When a C atom (bonded to 3 H and N; one of 2 alike) of intact adsorbed SiH3(NMe2) on clean (010) face of orthorhombic NiSi (Pnma, shortest axis b) (adsorbed at a surface density of 0.89 × 10¹⁴ per cm²) is calculated with r2SCAN ΔSCF on r2SCAN+rVV10 geometries (remark: not checked against measurements; the thin slab distorts; the surface is metastable, as it has a lower form), the core-level C 1s binding-energy shift (relative to C bonded to 3 H and N in gaseous SiH3(NMe2), after adding the adsorbate-free surface's work function) is -0.81 eV, the initial-state part of the C 1s shift (relative to C bonded to 3 H and N in gaseous SiH3(NMe2), after adding the adsorbate-free surface's work function) is 1.58 eV and the final-state (screening) part of the C 1s shift (relative to C bonded to 3 H and N in gaseous SiH3(NMe2), after adding the adsorbate-free surface's work function) is -2.39 eV.